Calculated properties

CoNbRu5Ta [Immm, orthorhombic], vanadium-for-niobium substitution, on 1 of 4 sublattice sites by GGA-PBE => density of states within about 0.4 eV of the Fermi level 1.121 states/eV per atom
diamond-cubic Ge [Fd-3m], (001) surface, 5.8 Å film, hydrogen-capped by GGA-PBEsol => surface energy relative to the bulk and H2 molecules 0.597 J/m²
CrMoCN [P3m1], (11-20) surface, 7.0 Å film by vdW-DF-cx (remark: doubtful: it includes the strain energy of another functional's geometry) => surface energy 3.11 J/m2
CoCu [R-3m], Al substituting for Co, 6.25% Al by GGA-PBEsol => density of states within about 0.4 eV of the Fermi level 0.954 states/eV per atom, spin polarisation near the Fermi level -61.15 %, net spin moment of the cell 22.35 μB, largest spin moment on one atom 1.544 μB